compound & symmetry & system & functional & remark & top optical phonon [cm-1] \\
\hline
CaHOF & R3m & -0.8% biaxial strain in the (0001) plane & SevenNet-l3i5 (machine-learned potential) & without LO-TO splitting & 3524 \\
TlSe-type InGaTe$_2$ & - & +2% isotropic strain within the (110) plane & GGA-PBEsol & without LO-TO splitting & 214 \\